{"compound": "Ti₂GeO₅", "space_group": "Pca2₁", "method": "r2SCAN+U", "E_f [eV per atom]": -2.80}
{"compound": "Ag₃GaSiO₅", "space_group": "Pna2₁", "method": "r2SCAN", "E_f [eV per atom]": -1.46}
{"compound": "Bi₂CrS₄", "space_group": "P3", "method": "r2SCAN+rVV10", "E_f [eV per atom]": -0.58}
{"compound": "ordered CuGa₀.₅Al₀.₅S₂", "space_group": "I4̄", "method": "r2SCAN", "E_f [eV per atom]": -0.84}